DFT results

crystal, symmetry, case, theory, remark, energy relative to the R-3m ordering [meV per atom]
AgIn, Imma, -, PET-MAD-S 1.6 (machine-learned potential), doubtful: it relaxed to a cell whose proportions differ from the given one's by over 8%, 11.76
HfZrC2, P4/mmm, -, PET-MAD-S 1.6 (machine-learned potential), -, 1.372
CaSrF4, "P4/mmm, no. 123", -, DFT-LDA, -, 0.923
InTl, "Imma, no. 74", -, PET-MAD-S 1.6 (machine-learned potential), -, 3.033
Nb2CN, P4/mmm, -, vdW-DF, doubtful: it includes the strain energy of another functional's geometry, 44.14
NiCo, "Imma, no. 74", -, BLYP, doubtful: it includes the strain energy of another functional's geometry, -0.620
MgCa, "R-3m, no. 166", C2/m site ordering, MEAM (force field), -, 0.000
NiCoSi4, "P4/mmm, no. 123", -, GFN1-xTB (tight binding), -, -4.108
L10 PdPt, -, -, PET-MAD-S 1.6 (machine-learned potential), -, 20.37
L10 NiPd, -, -, EAM (force field), -, -17.11
FeCoSi4, Imma, -, revPBE, doubtful: it includes the strain energy of another functional's geometry, 1.939
Hf2CN, Imma, -, PET-OMat-S (machine-learned potential), -, 1.520
CoFe, Fd-3m, -, GGA-PBEsol, doubtful: it includes the strain energy of another functional's geometry, 0.557
ZrHfH4, "P4/mmm, no. 123", -, PET-MAD-S 1.6 (machine-learned potential), -, -0.755
In2CO, "Imma, no. 74", -, DFT-LDA, doubtful: it includes the strain energy of another functional's geometry, -17.07
TaWC2, Fd-3m, -, PW91, doubtful: it includes the strain energy of another functional's geometry, 0.759